Compound; Space group; System; Method; Remark; Result; measured
Rb2LiSb; P63/mmc; -; HSE06+D3; -; "computed smallest direct gap 1.26 eV; density 3.61 g/cm^3; decomposition energy ΔEd (compound minus competing phases) 76 meV atom⁻¹"; -
MgHf₉Ga₂Sb₄; No. 121; -; r2SCAN+rVV10; -; total magnetic moment per atom 0.0 μ_B/atom; -
MgMn₂Se₂S; No. 156; temperature: 300; r2SCAN; -; "fractional four-phonon contribution to the inverse lifetime of heat-carrying phonons at room temperature from Boltzmann transport theory at the r2SCAN level 20.8 %; r2SCAN BTE mean free path Λ50 at 50% thermal conductivity accumulation at room temperature 67.6 nm"; -
Mg₃BiN; No. 221; -; Meep, on r2SCAN with the gap of HSE06; -; "extinction ratio of the wire-grid polariser at a wavelength of 365 nm 50.2 dB; wire-grid transmittance T at λ = 365 nm 56 %"; -
IBr; No. 62; -; r2SCAN+D4; -; E_form -0.1 eV atom⁻¹; IBr (Cmc21): formation enthalpy = -10.5 kJ/mol (298 K)
gamma-Y₂Si₂O₇; No. 14; -; r2SCAN; -; "density 4.05 g/cm^3; decomposition energy ΔEd (compound minus competing phases) -22 meV atom⁻¹; E_coh per atom 6.89 eV atom⁻¹"; density = 4.04 g/cm³ (γ, theoretical (X-ray) density)
Zn2TaN3; Imm2; -; the Wannier-Mott model (on r2SCAN's masses and permittivity); by the Wannier-Mott model; computed electron–hole binding energy counted in the optical gap E_opt 0.08 eV; -
PF₃; No. 148; -; HSE06+D3; -; E_form -2.4 eV atom⁻¹; -
Al₂TeSe; No. 160; -; HSE06; -; computed smallest direct gap 2.06 eV; -
Ti₃TaN₄; No. 221; spin-orbit: if heavy; Eliashberg theory (on r2SCAN's linear response, with PBEsol's spin-orbit correction); -; "coherence length ξ of the defect-free superconductor from r2SCAN, with any correction for spin-orbit interaction 22 nm; relative width of the superconducting gap distribution on the Fermi surface in r2SCAN, with any spin-orbit coupling correction 37 %; λ⟨ω²⟩ (r2SCAN, with any SOC correction) 1288 meV²"; -
LiPtGa(0001) slab; No. 194; -; r2SCAN; -; vacuum work function 3.5 eV; -
α-cristobalite SiO2; P41212; (112) surface; r2SCAN; -; surface energy σ 1.7 J m⁻²; SiO2 (phase not stated): mean surface energy = 0.287 J/m²
Ag₃Zn₄Ga; No. 187; -; r2SCAN; -; "density 8.70 g/cm^3; decomposition energy ΔEd (compound minus competing phases) 42 meV atom⁻¹; E_coh per atom 2.17 eV atom⁻¹; total density of states (TDOS) at EF 0.22 per eV per atom"; -
Ag₂CdSnSe₄; No. 7; -; phonons at Γ and the response to a field (r2SCAN); -; "static dielectric constant used in AMSET 11.2; effective phonon energy for polar optical scattering 21 meV"; -
Li₃Ni₇TiO₁₁(101) slab; No. 1; -; r2SCAN; -; surface energy σ 1.5 J m⁻²; -
NaBr2Cl; Pnma; (001) surface; r2SCAN+rVV10; -; surface energy σ 0.2 J m⁻²; -
CsB₂C₁₂; No. 175; -; r2SCAN, quasi-harmonic to first order; -; "mean linear thermal expansion coefficient at room temperature from r2SCAN 9.3 ×10⁻⁶ K⁻¹; r²SCAN mean coefficient of linear thermal expansion (CLTE) between 300 and 1000 K 10.5 ×10⁻⁶ K⁻¹; mode-averaged Grüneisen parameter at room temperature calculated with the r²SCAN functional 0.66; r2SCAN thermal pressure coefficient at room temperature 0.70 MPa/K"; -
Cd2PI; Pna21; temperature: 300; r2SCAN+rVV10; -; "lattice thermal conductivity along the most conductive direction at room temperature (BTE, r2SCAN) 0.63 W/(m K); lattice contribution to the thermal conductivity at room temperature (directional average, single isotope per element, r2SCAN + BTE) 0.58 W/(m K); fractional four-phonon contribution to the inverse lifetime of heat-carrying phonons at room temperature from Boltzmann transport theory at the r2SCAN level 28.0 %; r2SCAN BTE mean free path Λ50 at 50% thermal conductivity accumulation at room temperature 9.2 nm; lattice thermal conductivity κa at room temperature from r2SCAN BTE calculations 0.49 W/(m K); lattice thermal conductivity along the b axis at room temperature (BTE, r2SCAN) 0.60 W/(m K)"; -
Ta2NbB2; P4/mbm; (221) surface; r2SCAN; -; surface energy σ 3.4 J m⁻²; -
TiIr2Be; Fm-3m; gap: HSE06, wavelength: 365, period: 100, width: 30, height: 150; Meep, on PBEsol; -; "extinction ratio of the wire-grid polariser at a wavelength of 365 nm 50.8 dB; wire-grid transmittance T at λ = 365 nm 55 %"; -
CsBaBiUO₇(110) slab; No. 74; -; r2SCAN; -; surface energy σ 0.8 J m⁻²; -
Ga₄Ge₃O₁₂; No. 12; -; HSE06; -; volume 10 A^3/atom; -
Cd4Ge3SiAs8; P-4; wavelength: 850, thickness: 800, diameter: 10, bias: 2.8, gap: HSE06, bands: hse06; HSE06, with r2SCAN's spin-orbit correction; -; computed photodiode band gap 0.71 eV; -
Sn₂GeTeSe₂; No. 62; temperature: 300, mass of: Ge, mass: 118.7; Boltzmann equation in PET-MAD, on a structure that the potential relaxed and DFT didn't, with Ge's mass set to 118.7; -; "coherence fraction κC/κL at room temperature (MLIP, BTE, one element's mass changed) 8.81 %; relative contribution of four-phonon processes to the scattering of heat-carrying modes at room temperature, from the Boltzmann transport equation with a machine-learned potential and one element's atomic mass modified 13.9 %; phonon MFP at 50% κL accumulation at room temperature from the MLIP-based BTE with the atomic mass of one element modified 14.8 nm; κL along a at room temperature (MLIP + BTE, one element's mass changed) 0.38 W/(m K); MLIP-based phonon thermal conductivity in the b direction at room temperature from Boltzmann transport theory with one element's mass artificially altered 3.24 W/(m K); c-axis lattice thermal conductivity κl at room temperature from Boltzmann transport with a machine-learning force field (MLFF) and a modified mass for one atomic species 1.01 W/(m K)"; -